Compound & Symmetry & System & Theory & net spin magnetization integrated over the cell [μ_B] & Highest spin magnetic moment among all atomic sites [μ_B] \\
\hline
CsRb2YI6 & R3, No. 146 & Se substitutional on I (SeI) (site 1 of 2), 1 in 18 & GGA-PBEsol & 1 & 0.464 \\